According to DD-RSH-CAM, as a correction to r2SCAN+rVV10, Ba₂NaO₆Re (111) in Fm3̄m (remark: about 1.9 eV more on a face of like energy) has a DD-RSH-CAM ionization potential of 5.43 eV and a depth of the DD-RSH-CAM conduction band minimum below the vacuum level of 0.97 eV. According to r²SCAN, Al₄IrSi₂Sr in P4/mmm has a B0 of 99 GPa. According to r²SCAN, Fe₁₃Zn₃ in Pm3̄m has a formation energy per atom of 0.0 eV/atom. According to r2SCAN+rVV10, a neutral Se vacancy in CuPt2Se4 in P2/m (Se-rich) has a formation energy E_f of 1.8 eV. At the r2SCAN, Reuss's bound at 300 K level, Bi₈Ca₈GaSe₃₂Y₇ in Cm shows a Reuss bulk modulus KR at 300 K (r2SCAN) of 36.4 GPa. According to r2SCAN+rVV10, the (210) surface of CuTeSe in P213 has a surface energy σ of 0.5 J/m2. At the r2SCAN+rVV10 level, the (11-20) surface of KSnSb in P63mc shows a surface energy σ of 0.6 J/m2. According to r²SCAN, ClIn₂₆N₁₃Ti₂₆ in R3 (NSP calculation) has an atomic volume of 17 Å3/atom.